Computed values

Within r²SCAN+rVV10, C₁₄H₁₄O₂Se (#2) is found to have a me* of 2.70 m0. Within r²SCAN, CuNi₃Sr₂Sb₄ (#115) is found to have a ΔEf of -0.56 eV atom⁻¹. Within r²SCAN, CuPtPdMg₃Y₃ (#174) is found to have an absorption cross section per particle volume (C_abs/V) for a small sphere immersed in water, 400 to 700 nm of 24 μm²/μm³ and an absorption cross section per particle volume (C_abs/V) for a small sphere immersed in water, 700 to 1350 nm of 5.7 μm²/μm³. Within r²SCAN, chromium disilicide (#139) is found to have a reflectivity at 450 nm of 50 %, a reflectivity at 550 nm of 45 %, a reflectivity at 633 nm of 44 % and a reflectivity at 650 nm of 44 %. La2YPt9 (R-3m) was studied in r²SCAN, where its interband ε2 at 0.5 eV equals 90, its interband ε2 at 0.75 eV equals 51, its interband ε2 at 1 eV equals 30, its interband ε2 at 1.25 eV equals 36, its interband ε2 at 1.5 eV equals 34 and its interband ε2 at 2 eV equals 23. Within r²SCAN, ScNi3C (Pm-3m) is found to have a mean Bader charge on scandium atoms of 1.62 e, a mean Bader charge on nickel atoms of -0.16 e and a mean Bader charge on carbon atoms of -1.14 e. GaY₄SbN (#63) was studied in r²SCAN, where its theoretical energy gap including spin-orbit interaction equals 0.00 eV. OsNpSi (#62) was studied in r²SCAN, where its main component Vzz of the EFG tensor at Si equals 1.81 ×10²¹ V/m² and its EFG asymmetry parameter η at the Si site equals 0.90. C₁₁H₇ClO₃ (#2) was studied in r²SCAN with spin–orbit coupling, where its VB spin splitting equals 0.00 meV, its valence-band linear Rashba/Dresselhaus spin-splitting coefficient equals 0.00 eV Å, its magnitude of the conduction-band spin splitting equals 0.00 meV and its conduction band spin splitting parameter αc equals 0.00 eV Å. RuNb₃P₆O₂₄ (#146) was studied in r²SCAN, where its volume per atom equals 14.0 Å^3/atom. Within r²SCAN with spin–orbit coupling, LiYHf2N4 (Cmcm) is found to have a VB spin splitting of 0.00 meV, a valence-band linear Rashba/Dresselhaus spin-splitting coefficient of 0.00 eV Å, a magnitude of the conduction-band spin splitting of 0.00 meV and a conduction band spin splitting parameter αc of 0.00 eV Å. Within r²SCAN, InAu₂CaBa (#119) is found to have a partial DOS of Ba 5d states at EF per eV and Ba atom of 0.60, a partial DOS of Ca 3d states at EF per eV and Ca atom of 0.47, a partial DOS of Au 5d states at EF per eV and Au atom of 0.069, a partial DOS of In 5s states at EF per eV and In atom of 0.054 and a partial DOS of In 5p states at EF per eV and In atom of 0.79. C₁₈H₃₄N₄O₆ (#2) was studied in r²SCAN with spin–orbit coupling, where its SOC-corrected r2SCAN band gap equals 3.73 eV. Ti₄CP₂ (#55) was studied in r²SCAN, where its electronic density of states at the Fermi level N(EF) equals 0.71 per eV per atom. heptascandium decachloride (#12) was studied in r²SCAN, where its effective hole mass in the layer plane equals 3.9 m0, its m*_DOS,h equals 4.4 m0, its NV (300 K) equals 2.3e+20 per cm³, its ΔE to next VB (same spin) equals 0.01 eV and its splitting between the highest spin-up and highest spin-down valence states equals 0.07 eV. ScLa₃Sr₃Se₈ (#166) was studied in r²SCAN+rVV10, where its electronic density of states at the Fermi level N(EF) equals 0.33 per eV per atom. C₁₄H₂₂Cu₃O₁₆S₂ (#2) was studied in r²SCAN+rVV10, where its 24 component of the elastic stiffness tensor in Voigt notation equals -2.0 GPa, its 25 component of the elastic stiffness tensor in Voigt notation equals 1.6 GPa, its 26 component of the elastic stiffness tensor in Voigt notation equals 0.5 GPa, its 34 component of the elastic stiffness tensor in Voigt notation equals 4.6 GPa, its 35 component of the elastic stiffness tensor in Voigt notation equals 7.6 GPa and its 36 component of the elastic stiffness tensor in Voigt notation equals 0.7 GPa. Within r²SCAN+rVV10, Mg₂TeS (#122) is found to have a 11 component of the elastic stiffness tensor in Voigt notation of 60.8 GPa, a 12 component of the elastic stiffness tensor in Voigt notation of 42.5 GPa, a 13 component of the elastic stiffness tensor in Voigt notation of 42.6 GPa, a 33 component of the elastic stiffness tensor in Voigt notation of 60.5 GPa, a 44 component of the elastic stiffness tensor in Voigt notation of 25.0 GPa and a 66 component of the elastic stiffness tensor in Voigt notation of 23.7 GPa. NiIr (Cm) was studied in r²SCAN, where its magnetization equals 0.54 T and its electron spin polarisation at εF equals -17 %. CaMg3Ta2N6 (C2/m) was studied in r²SCAN, where its ⟨V_Bader⟩(Ca) equals 10.4 Å^3, its ⟨V_Bader⟩(Mg) equals 5.0 Å^3, its ⟨V_Bader⟩(Ta) equals 9.9 Å^3 and its ⟨V_Bader⟩(N) equals 15.0 Å^3. PbSr₂Te₃ (#71) was studied in r²SCAN+rVV10, where its VB1–VB2 splitting equals 0.13 eV. Rh3Ga (Imm2) was studied in r²SCAN, where its ΔEf equals -0.30 eV atom⁻¹. AuTiZr₂N (#123) was studied in r²SCAN, where its electronic density of states at the Fermi level N(EF) equals 0.44 per eV per atom. IrRuBaO₆ (#149) was studied in r²SCAN, where its magnitude of the Ru spin magnetic moment with spin-orbit coupling equals 1.20 Bohr magnetons and its magnitude of the Ir spin magnetic moment with spin-orbit coupling equals 0.51 Bohr magnetons.